Relaxed structures from a DFT study of the aqueous equilibrium [La(H2PO4)(H2O)8]²⁺ + H2PO4⁻ ⇌ [La(H2PO4)2(H2O)6]⁺ + 2 H2O; ligand, in any protonation state: phosphate

They can include metastable forms and fragments. Learned potentials proposed many of the starting structures.

A dissolved species (18 H, 1 La, 15 O and 2 P atoms, charge +1, singlet), relaxed in B3LYP-D4 in a continuum of water:
36
pbc="F F F"
La 0.196 -0.885 -0.286
O 2.685 1.874 1.669
P 1.154 1.758 2.169
O 0.791 0.325 1.901
O 0.308 2.826 1.545
O 1.187 2.064 3.736
O -0.617 1.748 -0.641
P -1.994 2.168 -1.355
O -2.054 3.636 -1.594
O -2.145 1.197 -2.496
O -3.127 1.74 -0.267
O 0.271 -0.085 -2.861
O -0.702 -3.239 0.547
O -2.061 -1.385 -1.583
O -1.956 -0.364 1.24
O 2.109 -2.183 1.036
O 2.47 0.388 -0.788
O 1.206 -2.717 -1.904
H 3.052 2.775 1.684
H -0.335 2.27 0.177
H 1.675 1.41 4.267
H -3.377 2.463 0.333
H -0.548 0.464 -2.912
H 1.005 0.541 -2.956
H -1.664 -3.348 0.489
H -0.478 -3.461 1.465
H -2.802 -1.61 -1
H -2.28 -0.497 -1.961
H -2.462 0.348 0.794
H -1.54 0.067 2.004
H 2.215 -1.73 1.888
H 1.947 -3.113 1.258
H 2.771 0.901 -0.011
H 3.219 -0.176 -1.035
H 0.943 -2.536 -2.821
H 0.934 -3.633 -1.734

A dissolved species (16 H, 1 La, 14 O and 2 P atoms, charge +1, singlet), relaxed in B3LYP-D4 in a continuum of water:
33
pbc="F F F"
La -0.457 -0.021 -0.9
O 3.453 0.271 -0.003
P 2.607 1.322 0.649
O 1.25 1.56 0.028
O 2.432 1.065 2.218
O 3.47 2.671 0.65
O 0.536 -1.664 0.713
P 0.308 -2.066 2.139
O 1.162 -3.085 2.797
O -1.251 -2.476 2.209
O 0.375 -0.652 2.952
O -2.693 1.23 -1.532
O -1.43 0.939 1.412
O -1.046 -1.461 -3.036
O -2.448 -1.618 -0.202
O 1.856 -0.897 -1.864
O 0.113 1.588 -2.934
H -1.308 1.899 1.474
H -0.623 1.921 -3.472
H -3.413 1.176 -0.883
H -1.99 -1.579 -3.226
H -3.311 -1.187 -0.104
H 2.073 -0.537 -2.738
H -2.615 2.173 -1.747
H -1.52 -2.963 3.007
H 3.017 3.437 1.043
H -0.648 -1.194 -3.88
H -2.238 -1.988 0.68
H 0.34 -0.739 3.921
H -0.865 0.565 2.117
H 2.534 -0.517 -1.245
H 0.633 2.373 -2.7
H 1.697 0.452 2.457

A dissolved species (14 H, 1 La, 13 O and 2 P atoms, charge +1, singlet), relaxed in B3LYP-D4 in a continuum of water:
30
pbc="F F F"
La 0.358 0.105 0.728
O -1.005 -2.098 0.483
P -0.71 -2.438 -0.962
O 0.319 -1.446 -1.488
O -1.992 -2.479 -1.874
O -0.242 -3.95 -1.135
O -1.372 1.223 -0.725
P -1.742 0.986 -2.172
O -0.399 0.637 -2.98
O -2.791 -0.056 -2.432
O -2.233 2.333 -2.867
O -1.618 0.848 2.282
O 0.694 -1.124 3.046
O 1.76 1.43 -1.073
O 1.412 1.97 2.27
O 2.79 -0.881 0.836
H 1.216 1.475 -1.881
H 2.326 2.237 2.083
H 0.95 -0.553 3.788
H -2.209 1.533 1.931
H 3.206 -1.025 1.7
H -2.355 -1.557 -2.107
H -1.427 1.113 3.196
H 0.917 2.8 2.361
H -1.698 3.118 -2.658
H 1.969 2.351 -0.851
H 3.484 -0.506 0.27
H -0.014 -0.205 -2.601
H 0.476 -4.216 -0.536
H -0.072 -1.626 3.366

A dissolved species (16 H, 1 La, 14 O and 2 P atoms, charge +1, singlet), relaxed in B3LYP-D4 in a continuum of water:
33
pbc="F F F"
La -0.447 -0.015 -0.901
O 3.517 0.17 -0.107
P 2.709 1.236 0.567
O 1.334 1.489 -0.007
O 2.583 0.993 2.143
O 3.592 2.573 0.523
O 0.503 -1.644 0.77
P 0.265 -1.949 2.218
O 1.089 -2.95 2.939
O -1.306 -2.306 2.315
O 0.376 -0.489 2.943
O -2.772 1.048 -1.646
O -1.435 1.054 1.338
O -0.989 -1.347 -3.111
O -2.411 -1.646 -0.198
O 1.823 -0.869 -1.964
O -0.005 1.789 -2.786
H -1.315 2.016 1.364
H -0.747 2.129 -3.31
H -3.511 0.963 -1.022
H -1.899 -1.281 -3.44
H -3.303 -1.267 -0.179
H 1.897 -1.834 -2.02
H -2.755 1.987 -1.89
H -1.59 -2.722 3.146
H 3.168 3.346 0.933
H -0.425 -1.169 -3.88
H -2.237 -1.956 0.715
H 0.345 -0.518 3.915
H -0.873 0.707 2.059
H 2.535 -0.58 -1.334
H 0.493 2.573 -2.506
H 1.79 0.47 2.414

A dissolved species (18 H, 1 La, 15 O and 2 P atoms, charge +1, singlet), relaxed in B3LYP-D4 in a continuum of water:
36
pbc="F F F"
La -0.808 0.516 -0.164
O 2.459 0.248 -2.25
P 1.927 -1.148 -2.058
O 0.51 -1.21 -1.532
O 2.037 -1.864 -3.488
O 2.879 -2.035 -1.156
O 0.073 -1.133 1.557
P 1.414 -1.373 2.181
O 2.477 -2.076 1.399
O 1.272 -2.189 3.55
O 1.912 0.105 2.621
O -2.895 0.543 -1.825
O 0.031 1.644 -2.465
O -0.409 1.813 2.159
O 1.635 1.529 0.075
O -3.01 0.418 1.312
O -1.676 3.032 -0.345
O -1.958 -1.937 -0.627
H 1.726 -2.785 -3.5
H 2.683 -2.017 -0.16
H 0.571 -1.864 4.142
H 2.774 0.131 3.072
H -2.721 0.944 -2.691
H -3.104 -0.387 -2.011
H 0.13 2.606 -2.397
H 0.947 1.291 -2.552
H 0.369 1.381 2.56
H -1.127 1.684 2.797
H 2.137 1.144 -0.68
H 2.041 1.176 0.887
H -2.93 -0.09 2.135
H -3.784 0.044 0.861
H -2.035 3.397 0.48
H -2.366 3.186 -1.01
H -2.043 -2.472 0.178
H -1.139 -2.25 -1.055

A dissolved species (16 H, 1 La, 14 O and 2 P atoms, charge +1, singlet), relaxed in B3LYP-D4 in a continuum of water:
33
pbc="F F F"
La 0.954 0.232 0.389
O 0.23 -0.079 -2.023
P -1.146 0.019 -2.641
O -2.125 0.809 -1.794
O -1.735 -1.402 -3.006
O -1.049 0.612 -4.124
O -0.617 -1.715 0.641
P -2.106 -1.85 0.433
O -2.763 -0.387 0.51
O -2.78 -2.595 1.672
O -2.55 -2.562 -0.811
O 2.732 1.575 -1.027
O 2.576 -1.647 -0.519
O -0.812 0.757 2.339
O -0.452 2.372 -0.301
O 1.966 2.118 1.952
O 2.038 -0.983 2.47
H 3.668 1.465 -0.795
H -0.891 2.804 0.447
H 2.568 -2.486 -0.033
H -1.664 0.555 1.905
H 2.313 1.841 2.815
H 1.982 -1.952 2.457
H -2.072 -1.907 -2.195
H -0.865 1.694 2.584
H -2.455 -2.305 2.542
H 2.674 2.648 1.552
H 2.382 -1.888 -1.439
H 1.662 -0.723 3.326
H -0.594 1.47 -4.177
H -1.176 1.963 -0.838
H 2.686 1.407 -1.982
H -2.58 0.139 -0.328

A dissolved species (16 H, 1 La, 14 O and 2 P atoms, charge +1, singlet), relaxed in B3LYP-D4 in a continuum of water:
33
pbc="F F F"
La 0.991 -0.194 -0.312
O -0.965 -1.785 -0.226
P -2.205 -1.789 0.638
O -2.067 -0.929 1.879
O -2.62 -3.287 1.013
O -3.495 -1.392 -0.183
O -0.868 1.37 -1.013
P -2.086 1.826 -0.254
O -1.815 1.668 1.321
O -2.151 3.411 -0.432
O -3.393 1.176 -0.613
O 0.657 -0.907 2.209
O 3.445 -0.05 0.686
O 2.356 1.599 -1.682
O 0.514 -0.792 -2.87
O 1.064 1.922 1.341
O 2.229 -2.48 -0.743
H 1.298 2.74 0.875
H -0.328 -0.91 2.297
H 3.731 -0.829 1.19
H 1.814 -3.095 -1.367
H 3.315 1.467 -1.748
H -0.242 -0.296 -3.222
H -2.952 3.825 -0.067
H -1.908 -3.797 1.437
H 1.242 -0.607 -3.485
H 0.975 -0.235 2.831
H 3.57 0.699 1.291
H -3.525 -0.399 -0.389
H 2.061 1.798 -2.584
H 3.168 -2.46 -0.988
H 0.112 2.016 1.55
H -1.923 0.714 1.623

A dissolved species (16 H, 1 La, 14 O and 2 P atoms, charge +1, singlet), relaxed in B3LYP-D4 in a continuum of water:
33
pbc="F F F"
La 0.918 0.161 0.393
O 0.137 -0.178 -1.993
P -1.242 -0.033 -2.598
O -2.182 0.795 -1.744
O -1.884 -1.434 -2.948
O -1.141 0.549 -4.084
O -0.691 -1.745 0.691
P -2.187 -1.841 0.511
O -2.802 -0.36 0.595
O -2.857 -2.564 1.766
O -2.676 -2.546 -0.72
O 2.555 1.657 -1.099
O 2.712 -1.504 -0.576
O -0.76 0.771 2.393
O -0.482 2.32 -0.261
O 2.283 1.818 1.928
O 1.783 -1.266 2.465
H 2.5 1.417 -2.038
H -0.922 2.735 0.496
H 3.041 -1.327 -1.471
H -1.627 0.578 1.983
H 2.459 1.544 2.843
H 2.738 -1.418 2.536
H -2.213 -1.925 -2.125
H -0.798 1.707 2.641
H -2.503 -2.287 2.628
H 3.133 2.138 1.587
H 3.502 -1.684 -0.042
H 1.381 -2.148 2.515
H -0.674 1.4 -4.145
H -1.207 1.917 -0.802
H 2.331 2.601 -1.071
H -2.627 0.152 -0.251

A dissolved species with 12 outer waters (42 H, 1 La, 27 O and 2 P atoms, charge +1, singlet), relaxed in B3LYP-D4 in a continuum of water:
72
pbc="F F F"
La -0.487 0.657 -0.363
O 2.834 0.324 -2.427
P 2.531 -1.022 -1.797
O 1.095 -1.127 -1.308
O 2.863 -2.21 -2.784
O 3.536 -1.341 -0.616
O 0.499 -0.631 1.597
P 1.803 -0.473 2.353
O 2.964 0.051 1.546
O 2.182 -1.853 3.033
O 1.592 0.557 3.552
O -2.455 0.045 -2.231
O 0.353 1.325 -2.831
O -0.348 2.214 1.966
O 1.877 1.892 -0.184
O -2.749 1.103 0.982
O -1.359 3.131 -0.966
O -1.891 -1.652 -0.209
H 2.359 -2.13 -3.665
H 3.346 -0.812 0.224
H 1.56 -2.642 2.795
H 0.96 0.241 4.268
H -2.032 -0.197 -3.085
H -2.588 -0.799 -1.755
H 0.298 2.279 -3.082
H 1.309 1.077 -2.818
H 0.258 1.833 2.627
H -1.246 1.964 2.246
H 2.335 1.636 -1.009
H 2.352 1.367 0.505
H -3.18 0.296 1.344
H -3.377 1.492 0.337
H -1.217 3.797 -0.249
H -2.33 3.028 -1.081
H -2.528 -1.706 0.538
H -1.298 -2.434 -0.155
O -3.914 2.159 -1.308
H -4.757 2.416 -1.707
H -3.571 1.394 -1.825
O 0.013 -0.47 5.42
H -0.284 0.075 6.164
H 0.691 -1.1 5.779
O -1.309 -1.788 3.326
H -0.752 -1.329 2.651
H -1.021 -1.376 4.169
O -3.55 -1.329 1.965
H -4.375 -1.739 2.263
H -2.853 -1.535 2.642
O 3.214 0.437 -5.138
H 2.801 1.254 -5.455
H 3.124 0.468 -4.154
O 0.21 -3.422 -0.205
H 0.282 -4.153 -0.837
H 0.645 -2.638 -0.634
O -0.813 -0.488 -4.427
H -1.123 -0.109 -5.264
H -0.339 0.251 -3.96
O -0.052 3.996 -3.193
H -0.626 3.837 -2.404
H -0.66 4.225 -3.912
O 2.107 -2.122 5.853
H 1.93 -3.056 6.047
H 2.263 -2.09 4.885
O 1.614 -1.813 -5.039
H 2.142 -1.01 -5.265
H 0.719 -1.455 -4.834
O 0.559 -3.754 2.494
H 0.442 -3.699 1.513
H -0.234 -3.309 2.862
O -0.611 4.78 1.073
H -1.287 5.26 1.575
H -0.445 3.953 1.583

A dissolved species with 12 outer waters (42 H, 1 La, 27 O and 2 P atoms, charge +1, singlet), relaxed in B3LYP-D4 in a continuum of water:
72
pbc="F F F"
La -0.73 0.725 0.139
O 2.416 0.626 -2.383
P 1.585 -0.627 -2.508
O 0.265 -0.572 -1.765
O 1.331 -0.906 -4.046
O 2.4 -1.915 -2.06
O 0.509 -1.184 1.14
P 1.918 -1.618 1.47
O 2.572 -2.556 0.488
O 1.907 -2.324 2.892
O 2.794 -0.301 1.629
O -2.797 0.019 -1.417
O -0.415 2.411 -1.948
O -0.07 1.318 2.638
O 1.745 1.675 0.054
O -2.637 -0.238 1.66
O -2.403 2.752 0.592
O -1.621 -2.477 -1.927
H 0.716 -1.689 -4.208
H 2.451 -2.11 -1.072
H 1.232 -1.899 3.502
H 3.782 -0.38 1.362
H -2.661 0.442 -2.304
H -2.649 -0.941 -1.571
H -0.552 3.34 -1.635
H 0.496 2.36 -2.279
H -0.081 0.529 3.221
H -0.721 1.954 3.015
H 2.068 1.414 -0.845
H 2.212 1.071 0.675
H -2.506 -1.069 2.179
H -3.499 -0.327 1.227
H -3.304 2.496 0.273
H -2.114 3.546 0.091
H -1.531 -2.977 -1.085
H -0.886 -1.813 -1.868
O -1.051 -3.414 0.663
H -0.53 -2.582 0.766
H -0.349 -4.098 0.553
O -2.062 -2.53 3.033
H -1.744 -3.068 2.265
H -2.739 -3.057 3.482
O 1.044 4.139 1.093
H 0.629 3.897 1.936
H 1.355 3.282 0.717
O 5.03 0.378 -1.716
H 5.439 1.238 -1.894
H 4.078 0.483 -1.976
O -0.933 4.717 -0.653
H -0.988 5.64 -0.941
H -0.191 4.657 0.006
O 1.229 -4.96 0.282
H 1.777 -4.138 0.317
H 1.314 -5.279 -0.629
O -2.042 3.113 3.284
H -1.763 4.024 3.463
H -2.269 3.093 2.323
O -2.168 1.3 -3.723
H -2.817 1.938 -4.056
H -1.522 1.831 -3.199
O -4.714 1.564 -0.218
H -4.173 0.904 -0.711
H -5.302 1.96 -0.878
O -0.332 -2.946 -4.351
H -0.835 -2.964 -3.502
H 0.141 -3.791 -4.385
O -0.046 -1.086 4.192
H -0.819 -1.626 3.893
H -0.089 -1.066 5.161
O 5.229 -0.423 0.848
H 5.194 -0.094 -0.092
H 5.796 0.204 1.323

A dissolved species with 12 outer waters (40 H, 1 La, 26 O and 2 P atoms, charge +1, singlet), relaxed in B3LYP-D4 in a continuum of water:
69
pbc="F F F"
La -0.002 0.037 0.133
O -0.197 -0.782 -2.377
P -1.583 -0.329 -2.797
O -2.234 0.378 -1.611
O -2.483 -1.532 -3.294
O -1.557 0.564 -4.085
O -1.429 -2.042 0.189
P -2.872 -2.44 -0.046
O -3.757 -1.098 -0.069
O -3.422 -3.228 1.201
O -3.123 -3.206 -1.316
O 1.954 1.311 -1.258
O 2.07 -1.601 -0.164
O -1.49 0.833 2.153
O -0.661 2.672 -0.084
O 1.518 1.517 1.716
O 0.344 -1.452 2.39
H 2.035 0.862 -2.131
H -0.403 3.116 0.738
H 2.617 -1.585 -0.98
H -2.466 0.899 2.019
H 1.9 1.002 2.466
H 1.088 -1.124 2.944
H -2.731 -2.208 -2.586
H -1.219 1.711 2.459
H -3.001 -2.894 2.07
H 2.278 1.853 1.217
H 2.736 -1.484 0.553
H 0.601 -2.342 2.075
H -0.754 1.201 -4.175
H -1.644 2.773 -0.15
H 1.705 2.232 -1.493
H -3.307 -0.439 -0.679
O -2.269 -2.302 3.342
H -1.406 -1.924 3.07
H -2.811 -1.545 3.673
O -3.975 -0.305 4.21
H -3.619 0.26 4.913
H -4.1 0.293 3.445
O 4.5 0.779 -0.42
H 5.104 1.533 -0.487
H 3.602 1.116 -0.668
O 2.053 -0.11 -3.676
H 1.239 -0.52 -3.29
H 2.809 -0.627 -3.322
O 2.509 -0.227 3.561
H 3.257 -0.541 2.994
H 2.861 -0.088 4.452
O 4.153 -1.02 1.588
H 4.421 -0.317 0.946
H 4.893 -1.645 1.63
O 0.78 3.66 -2.129
H 1.03 4.593 -2.053
H 0.144 3.472 -1.394
O 0.482 2.099 -4.372
H 1.214 1.462 -4.238
H 0.558 2.727 -3.614
O 4.009 -1.328 -2.171
H 4.686 -2.009 -2.302
H 4.427 -0.618 -1.633
O -4.197 0.979 1.691
H -4.2 0.145 1.172
H -4.076 1.673 1.005
O -3.348 2.545 -0.475
H -3.096 1.799 -1.072
H -3.815 3.191 -1.027
O 0.616 -3.798 0.771
H 1.28 -3.228 0.329
H -0.224 -3.351 0.522

A dissolved species with 12 outer waters (40 H, 1 La, 26 O and 2 P atoms, charge +1, singlet), relaxed in B3LYP-D4 in a continuum of water:
69
pbc="F F F"
La -0.289 -0.031 0.224
O -1.51 -0.605 -1.94
P -2.96 -0.443 -2.362
O -3.761 0.415 -1.4
O -3.664 -1.858 -2.525
O -3.034 0.108 -3.836
O -1.818 -1.995 0.762
P -3.323 -2.101 0.941
O -3.921 -0.611 1.022
O -3.641 -2.686 2.375
O -4.052 -2.888 -0.108
O 1.182 1.237 -1.648
O 1.36 -1.778 -0.83
O -1.779 0.6 2.372
O -1.837 2.054 -0.402
O 1.017 1.831 1.585
O 1.008 -1.307 2.173
H 1.184 0.594 -2.39
H -1.981 2.6 0.397
H 1.428 -1.571 -1.784
H -2.671 0.41 2.013
H 1.039 1.513 2.524
H 1.939 -1.334 1.848
H -3.85 -2.306 -1.642
H -1.728 1.576 2.477
H -3.015 -2.326 3.082
H 1.969 1.872 1.326
H 2.234 -1.593 -0.419
H 0.697 -2.245 2.214
H -2.198 0.606 -4.146
H -2.687 1.624 -0.667
H 0.65 1.999 -1.983
H -3.92 -0.161 0.118
O 3.703 2.333 -1.634
H 4.287 1.804 -2.199
H 2.81 1.917 -1.721
O -0.878 1.338 -4.584
H -0.774 2.062 -3.924
H -0.192 0.683 -4.334
O -1.301 3.288 2.031
H -1.333 4.087 2.578
H -0.352 3.081 1.887
O -0.577 3.138 -2.516
H -1.147 2.902 -1.741
H -0.457 4.098 -2.499
O 0.7 -0.806 -3.444
H 0.761 -1.461 -4.178
H -0.185 -0.913 -3.016
O 0.836 -2.603 -5.522
H 1.481 -3.316 -5.389
H 1.101 -2.19 -6.36
O -0.152 -3.756 1.971
H -0.578 -4.115 2.764
H -0.854 -3.231 1.514
O 3.691 1.63 0.957
H 4.347 2.079 1.511
H 3.84 1.945 0.027
O -1.93 -1.597 4.08
H -1.1 -2.092 3.993
H -1.765 -0.753 3.6
O 1.141 0.676 4.065
H 2.115 0.69 4.198
H 0.998 -0.156 3.56
O 3.427 -1.082 0.89
H 4.26 -1.542 1.069
H 3.63 -0.113 0.924
O 3.943 0.606 4.078
H 4.345 0.033 4.749
H 4.088 0.138 3.24
